Simulation summary

crystal & space group & theory & formation energy per atom [eV per atom] \\
\hline
Sc₂Mn₃O₈ & Cmce, No. 64 & PBE+U & -2.60 \\